Simulation summary

DFT-r2SCAN predicts that CuAl3O6 (space group No. 33) has a theoretical band-gap energy of 0.84 eV.
DFT-r2SCAN gives Fe6ZnAlC2 (space group No. 166) a total magnetic moment per atom of 0.02 μB/atom.
r2SCAN+U predicts that Mo3O5 (space group No. 147) has a calculated density of 6.53 g/cc and an E_compound − E_competing phases of 49 meV per atom.
r2SCAN+rVV10 predicts that AuAl3S5 (space group P21/m) (no spin) has a theoretical smallest direct gap of 1.76 eV.
DFT-r2SCAN gives KTlBiF6 (space group No. 159) a V/N of 15.5 Å3/atom.
r2SCAN+rVV10 gives Cr2Mo2Te5 (space group P-1) a V/N of 24.7 Å3/atom.
DFT-r2SCAN predicts that the (100) surface of Cs5CuGe2S8 (space group Immm) has an E_surf of 0.14 J m⁻².
r2SCAN+U predicts that HgNi3O4 (space group No. 166) has a calculated density of 8.88 g/cc and an E_compound − E_competing phases of 98 meV per atom.
DFT-r2SCAN predicts that MnHf2MoN2 (space group No. 51) has a calculated density of 11.68 g/cc, an E_compound − E_competing phases of 96 meV per atom, a cohesive energy of the solid of 6.40 eV/atom and a DOS at the Fermi level of 0.38 per eV per atom.
DFT-r2SCAN predicts that Y3CuO5 (space group No. 11) has a calculated density of 5.29 g/cc, an E_compound − E_competing phases of 58 meV per atom and a cohesive energy of the solid of 6.64 eV/atom.
an optimally tuned hybrid predicts that post-aragonite calcium carbonate has a theoretical band-gap energy of 8.02 eV.
DFT-r2SCAN gives zinc tin phosphide (space group No. 115) a total magnetic moment per atom of 0.00 μB/atom.